Simulation summary

PbRh2Ba2 (C2/c, monoclinic) was studied in r2SCAN, where its net magnetic moment equals 0.0 μB/atom.
Within r²SCAN+rVV10, CdSe (P3221, trigonal) is found to have a net magnetic moment of 0.0 μB/atom.